Computed values

GGA-PBE gives Co5Si2B (space group I4/mcm) a net magnetic moment of 0.45 μB per atom.
GGA-PBE gives β-diniobium carbide (space group P-31m) a volume of 14.1 Å³ per atom.
GGA-PBE gives cubic lanthanum aluminate a density of 6.41 g/cm³, an energy above competing phases of 8 meV/atom and a cohesive energy of 6.67 eV/atom. Measurements on LaAlO3 (pseudocubic perovskite, R-3c) find a density of 6.51 g/cm³ (single crystal, 298 K).
r2SCAN+rVV10 predicts that VPS3 (space group C2/m) has a density of 3.07 g/cm³, an energy above competing phases of -44 meV/atom and a cohesive energy of 4.33 eV/atom.
a learned potential, which relaxed it where DFT didn't gives KMgP (space group P-6m2) a volume, as a learned potential alone relaxes it of 27.55 Å³ per atom, a formation energy, as a learned potential alone relaxes it of -0.611 eV per atom and an energy above rivals, as a learned potential alone relaxes it of 175 meV per atom.
r²SCAN gives cesium chromate (space group C2/m) a mass that the first step gives off as O2 of 3.5 %.
HSE06 gives PbTh(BO3)2 (space group R-3) a calculated least direct gap of 5.45 eV.
rev-vdW-DF2 gives Cs2Se (space group Cmce) a formation energy of -1.05 eV per atom.